First-principles data

When an isolated slab with 6 metal-atom layers built from bulk P42/nmc ZrO<sub>2</sub> in the (101) orientation (orientation referred to a 3.6 Å × 3.6 Å × 5.2 Å cell, uncovered faces, each 45 Å² cell containing 2 Sc in place of central-layer Zr plus 1 O vacancy) is calculated with r²SCAN+rVV10 (remark: not checked against measurements; the doped film is only metastable), the mean Δ bond vector, doped vs undoped, cation layer 1 from the surface, symmetrized over both faces is 0.21 Å, the mean Δ bond vector, doped vs undoped, cation layer 2 from the surface, symmetrized over both faces is 0.28 Å and the mean Δ bond vector, doped vs undoped, cation layer 3 from the surface, symmetrized over both faces is 0.22 Å. When an Ir<sub>i</sub> center in ZB GaAs (defect charge of -1) is calculated with DFT (r2SCAN) (remark: such values missed their lab check, which had only other elements; one k-point can split like atoms by about 0.3 eV), the initial-state Ga 2p BE shift vs. pristine bulk (one atom, 0.5 Å from defect center) is -0.48 eV, the gallium 2p initial-state core-level shift (CLS) in binding energy with respect to the pristine crystal, for the one atom with the lower value among 2 inequivalent types 3.0 Å from the center of the defect is -0.69 eV, the initial-state ΔE<sub>B</sub>(Ga 2p) w.r.t. perfect crystal (one atom at r = 3.0 Å from defect center, higher-valued of 2 site types at this r) is -0.54 eV, the initial-state Ga 2p BE shift vs. pristine bulk (one atom, 3.1 Å from defect center) is -0.48 eV, the initial-state E<sub>B</sub>(defective) − E<sub>B</sub>(pristine) for Ga 2p, averaged over 2 atoms 5.5 Å from the defect center is -0.23 eV and the initial-state Ga 2p BE shift vs. pristine bulk (one atom, 5.6 Å from defect center) is -0.22 eV. When Mg segregated at the Σ5 (310)[001] symmetric tilt grain boundary in bcc W (one solute per 0.79 nm² of boundary area) is calculated with DFT (r2SCAN) (remark: not checked against measurements), the E(solute at its most stable site on either fracture surface) − E(solute on a substitutional site in bulk W) is -2.86 eV. We ran PBEsol ΔSCF on r²SCAN geometries on Si on Hf's site next to Ti on Hf's site in HfSiO4 [I41/amd] (charge 0, atom: Ti with 8 O at 1.86 to 2.69 Å, part of the defect) (remark: such values missed their lab check, which had only other elements) and found that its Ti 2p binding energy minus that of titanium substituting for hafnium in charge state 0 is -0.22 eV.